Simulation summary

| Formula | Symmetry | Method | Specific isochoric heat capacity c$_v$ at T = 298 K [J/(g K)] |
|---|---|---|---|
| K$_2$Te | No. 225 | r²SCAN+rVV10 | 0.357 |
| LaCu$_3$Co$_4$O$_{12}$ | No. 204 | r²SCAN+U | 0.469 |
| Ba2GeAs2 | P21/c | r²SCAN+rVV10 | 0.242 |
| AgZn$_2$F$_5$ | No. 63 | DFT (r2SCAN) | 0.530 |